{"formula": "CaZnGe", "sg": "P6₃/mmc, hexagonal", "case": "(112̄0) facet, 8.5 Å film", "xc": "r2SCAN meta-GGA", "electron affinity (EA) [eV]": 3.31}
{"formula": "zinc peroxide", "sg": "Pa3̄, cubic", "case": "(110) facet, 6.9 Å film", "xc": "r2SCAN meta-GGA", "electron affinity (EA) [eV]": 3.98}
{"formula": "MgY₂F₈", "sg": "C2/m, monoclinic", "case": "(010) facet, 10.5 Å film", "xc": "mBEEF", "electron affinity (EA) [eV]": 2.13}
{"formula": "Sr₂AuN", "sg": "R3̄m, rhombohedral", "case": "(112̄0) facet, 7.6 Å film", "xc": "r2SCAN meta-GGA", "electron affinity (EA) [eV]": 2.07}
{"formula": "LaBiO₃", "sg": "Pnma, orthorhombic", "case": "(100) facet, 9.7 Å film", "xc": "r2SCAN meta-GGA", "electron affinity (EA) [eV]": 2.78}
{"formula": "Cs3Rb2I5", "sg": "C2/m", "case": "(100) surface, 22.9 Å film", "xc": "r2SCAN meta-GGA", "electron affinity (EA) [eV]": 1.47}
{"formula": "cotunnite hafnium oxide", "case": "(010) facet, 9.9 Å film", "experiment": "HfO2 (phase not stated): electron affinity = 2.7 eV", "xc": "DFT (PBEsol)", "electron affinity (EA) [eV]": 3.58}
{"formula": "Al4PAs3", "sg": "P3m1", "case": "(11-20) surface, 4.0 Å film", "xc": "HSE06 hybrid DFT", "electron affinity (EA) [eV]": 3.47}
{"formula": "InAl4Sb5", "sg": "I-4m2", "case": "(100) surface, 4.4 Å film", "xc": "MGGAC", "electron affinity (EA) [eV]": 3.64}
{"formula": "Sr₂CaIn₂As₄", "sg": "C2/m, monoclinic", "case": "(110) facet, 8.1 Å film", "xc": "WC", "electron affinity (EA) [eV]": 3.98}
{"formula": "Mg2Cr2O7", "sg": "C2/m", "case": "(110) surface, 9.9 Å film", "xc": "r2SCAN meta-GGA", "electron affinity (EA) [eV]": 4.60}
{"formula": "BaI₄", "sg": "P1̄, triclinic", "case": "(010) facet, 15.7 Å film", "xc": "r2SCAN meta-GGA", "electron affinity (EA) [eV]": 4.31}
{"formula": "HfZrSn2S8", "case": "(100) film, about 12 Å thick, with Se for the outermost S", "xc": "optB88-vdW", "electron affinity (EA) [eV]": 5.66}
{"formula": "FrRb₂Br₃", "sg": "P3̄m1, trigonal", "case": "(101̄0) facet, 4.3 Å film", "xc": "r2SCAN meta-GGA", "electron affinity (EA) [eV]": 1.42}
{"formula": "SnSSe", "sg": "C2/m", "case": "sheet, 1 layer", "xc": "PBEsol+D3(BJ)", "electron affinity (EA) [eV]": 5.18}
{"formula": "Cs₂SiH₆", "sg": "Fm3̄m, cubic", "case": "(110) facet, 5.9 Å film", "xc": "HISS+SOC", "electron affinity (EA) [eV]": 1.49}
{"formula": "RbCuC2", "sg": "P4/mmm", "case": "(110) surface, 9.5 Å film", "xc": "HSE06 hybrid DFT", "electron affinity (EA) [eV]": 2.06}
{"formula": "YScO3", "sg": "Pnma", "case": "(001) surface, 5.4 Å film", "xc": "DFT (PBEsol)", "electron affinity (EA) [eV]": 2.41}
{"formula": "Ba₄N₂HBr", "sg": "R3̄m, rhombohedral", "case": "(112̄0) facet, 4.0 Å film", "xc": "HSE06 hybrid DFT", "electron affinity (EA) [eV]": 0.97}
{"formula": "Pb₂RuBiO₆", "sg": "P2₁/c, monoclinic", "case": "(001) facet, 8.3 Å film", "xc": "r2SCAN meta-GGA", "remark": "not the ground state", "electron affinity (EA) [eV]": 3.97}
{"formula": "In3Ga3SSe5", "sg": "Cm", "case": "sheet, 1 layer", "xc": "r2SCAN+D3(BJ)", "remark": "doubtful", "electron affinity (EA) [eV]": 4.06}
{"formula": "Cs₂TeCl₄I₂", "sg": "I4/mmm, tetragonal", "case": "(101) facet, 18.8 Å film", "xc": "r2SCAN+D3(BJ)-ATM", "electron affinity (EA) [eV]": 3.84}
{"formula": "La₂PtN₂", "sg": "I4/mmm, tetragonal", "case": "(110) facet, 10.5 Å film", "xc": "TASK", "electron affinity (EA) [eV]": 1.87}
{"formula": "Ba₃Se₂Po", "sg": "P3̄m1, trigonal", "case": "(101̄0) facet, 12.3 Å film", "xc": "HSE06 hybrid DFT", "electron affinity (EA) [eV]": 2.48}